crystal, symmetry, method, remark, formation energy per atom [eV atom⁻¹]
Zr2PtNi2, P4/mbm, PBEsol, -, -0.73
Fe4Co2PtNi9, Pmmm, r2SCAN+rVV10, -, -0.14
CsTlTeSe2, C2/m, MACE-MPA-0+D3(BJ) (machine-learned potential), -, -0.54
ZrNbFe3Co, R3m, mBEEF, not the ground state; doubtful: it includes the strain energy of another functional's geometry, -0.13
Co2Ni3PtSi6, Pm, BEEF-vdW, -, -0.44
Ga3P2As, C2/m, MACE-MPA-0 (machine-learned potential), -, -0.26
MgSnSi2O6, R3, r2SCAN+rVV10, doubtful: it includes the strain energy of another functional's geometry, -2.59
Y2FeIrGa4, Amm2, PBEsol, not the ground state, -0.60